r2SCAN+rVV10 with HSE06 band edges predicts that Ta(110) on ZrO2(100) (polar orthorhombic hafnia structure) has an electron barrier of 1.28 eV.
r2SCAN+rVV10 with HSE06 band edges gives hexagonal AlN(10-10) covered by cubic TiN(100) (remark: this method failed a lab check: a barrier's change between two metals on one substrate) an electron barrier of 2.54 eV and a hole barrier of 3.10 eV.
r2SCAN+rVV10 with HSE06 band edges gives a tetragonal Sr3Ti2O7(001)/rock-salt MgO(100) stack a valence offset (film less substrate) of 0.856 eV and a conduction offset (film less substrate) of -2.38 eV.
r2SCAN+rVV10 with HSE06 band edges gives c-BN(110) covered by antiperovskite Ti3AlN(110) (remark: this method failed a lab check: a barrier's change between two metals on one substrate) an electron barrier of 2.94 eV and a hole barrier of 2.85 eV.